DFT (r2SCAN) run on SrNiCuZn [R3m] finished: density of states N(E) averaged over approximately EF ± 0.2 eV = 0.449 states/eV per atom, Fermi velocity averaged over the Fermi surface = 5.247 10⁵ m/s
DFT (LDA) run on RuPd₃ [Pm-3m] finished: density of states N(E) averaged over approximately EF ± 0.2 eV = 1.589 states/eV per atom
DFT-PBEsol run on CoPt₂ [I4/mmm], ε_biax = +2% in the (001) plane, all other strains zero finished: density of states N(E) averaged over approximately EF ± 0.2 eV = 0.965 states/eV per atom, Fermi velocity averaged over the Fermi surface = 4.158 10⁵ m/s, spin polarization P close to the Fermi level = -52.24 %, largest on-site spin moment = 1.985 Bohr magnetons, average in-plane normal stress (+ tensile, − compressive) = 10.90 GPa
DFT-PBEsol run on ScCr2Si2 [I4/mmm], on the lattice of SmCr2Si2 finished: density of states N(E) averaged over approximately EF ± 0.2 eV = 0.967 states/eV per atom, largest on-site spin moment = 0.627 Bohr magnetons
WC run on HfZn3Ga3 [R-3m], -1.5% biaxial strain in the (0001) plane finished: density of states N(E) averaged over approximately EF ± 0.2 eV = 0.258 states/eV per atom
DFT (LDA) run on SrP [C2/m] (remark: doubtful: the average over energy may be far from the value at the Fermi level itself, and can even change the other way) finished: density of states N(E) averaged over approximately EF ± 0.2 eV = 0.507 states/eV per atom
LAK run on Fe₆CdSi [R-3m], spin polarisation off finished: density of states N(E) averaged over approximately EF ± 0.2 eV = 1.524 states/eV per atom
vdW-DF-cx run on RuNi₂Al₃ [P-3m1] finished: density of states N(E) averaged over approximately EF ± 0.2 eV = 0.512 states/eV per atom